Simulation summary

A neutral Cu-on-Au antisite defect in tetragonal AuCu3Zn4 (P4/mmm) (32-site supercell) was studied in DFT-r2SCAN, where its mean outward relaxation of the nearest neighbours around the defect equals -0.061 Å and its largest displacement of a host atom equals 0.061 Å.
A neutral Ir-on-Ge antisite defect in hexagonal LaIrGe (P6_3/mmc) (24-site supercell) was studied in DFT-r2SCAN, where its mean outward relaxation of the nearest neighbours around the defect equals 0.045 Å and its largest displacement of a host atom equals 0.045 Å.
A neutral Nb vacancy in monoclinic NiNb2S6 (C2/m) (27-site supercell) was studied in r²SCAN+rVV10, where its mean outward relaxation of the nearest neighbours around the defect equals -0.124 Å and its largest displacement of a host atom equals 1.532 Å.
A neutral La vacancy in La4RhPd (P4/mcc) (24-atom cell) was studied in DFT-r2SCAN, where its mean outward relaxation of the nearest neighbours around the defect equals 0.184 Å and its largest displacement of a host atom equals 0.957 Å.